Calculated properties

[r2SCAN+rVV10] YSc2In2N5 [Cm]: me* = 0.47 m_0
[BLYP] Hf3GeO8 [Pmm2]: me* = 0.47 m_0
[GGA-PBE] GaInBN3 [P3m1]: me* = 0.16 m_0
[GGA-PBE] BaCaTi2O6 [I-42m]: me* = 1.10 m_0
[r2SCAN meta-GGA] ordered CsGe0.5Sn0.5BrCl2 [I4/mmm]: me* = 0.12 m_0
[GGA-PBEsol] GeSe, 2D sheet, uniaxial strain of -1.6% in the sheet plane, transverse to the shortest primitive vector: me* = 0.32 m_0
[GGA-PBEsol] K4PbI6 [Pbam]: me* = 0.81 m_0
[PW91] ordered Ba0.5Sr0.5Zr0.5Ti0.5O3 [Pmm2]: me* = 0.61 m_0
[GGA-PBE] ordered InAl0.5Ga0.5O3 [Cm], (001) in-plane biaxial strain of +1.5%: me* = 0.25 m_0
[GGA-PBEsol] ScGeBiSe4, 2D sheet: me* = 0.23 m_0
[GGA-PBEsol] CdSnO3 [R32]: me* = 0.15 m_0
[GLLB-SC] Sn3SiGe5C9 [P31m], -1% biaxial strain in the (0001) plane: me* = 0.33 m_0
[GGA-PBEsol] monoclinic ZrO2 [P21/c]: me* = 1.41 m_0
[r2SCAN+D3(BJ)] AlPSe4 [I222]: me* = 0.73 m_0
[GGA-PBE] Ba2PbHf3O9 [P4/mmm]: me* = 0.91 m_0
[r2SCAN+rVV10] ordered NaTa0.5Nb0.5O3 [R-3] (remark: doubtful): me* = 0.51 m_0
[rev-vdW-DF2] H2TeO4 [P212121], (001) in-plane biaxial strain of -0.75%: me* = 0.57 m_0
[DFT-LDA] PbZrO2Se [P4/mmm], external pressure of 15 GPa: me* = 0.13 m_0
[rev-vdW-DF2] Ge2BiSb3S8 [R3m] (remark: doubtful: the gap is so narrow that the bands may be inverted): me* = 0.63 m_0
[GGA-PBE] CuP2 [P21/c] (remark: doubtful): me* = 0.46 m_0
[PW91] WMoSe2Te2 [P-6m2]: me* = 0.70 m_0
[GGA-PBEsol] Li4NCl [R-3m], (0001) in-plane biaxial strain of -3%: me* = 0.41 m_0
[r2SCAN meta-GGA] Ba3ZrTi2O9 [P4/mmm], +1.5% [100]/[001] shear strain: me* = 0.71 m_0
[WC] TiSiO4 [Cmmm]: me* = 0.82 m_0
[GGA-PBEsol] MgGeO3 [C2/m], (001) in-plane biaxial strain of -3%: me* = 0.33 m_0
[GGA-PBEsol] ordered Sc0.5In0.5N [Cm], -1.2% uniaxial strain parallel to [100] (remark: doubtful): me* = 0.34 m_0
[GGA-PBE] InGa2BN4 [Pm]: me* = 0.19 m_0
[GGA-PBEsol] ordered Ge1.5Si1.5N4 [Pm]: me* = 0.38 m_0
[GGA-PBE] TiO2 [Pbcn], cell parameters taken from SnO2 (remark: doubtful): me* = 2.15 m_0; vs measured: unstrained TiO2 (anatase, I41/amd): electron mass = 1 m_e (approximate)
[PBE+D3(BJ)+SOC] Al3N2P [Amm2]: me* = 0.24 m_0
[AM05] Al3PAs2 [P3m1], cell parameters taken from Ga3PAs2: me* = 0.32 m_0
[LAK] Ba3Ti2SnO9 [Amm2]: me* = 2.37 m_0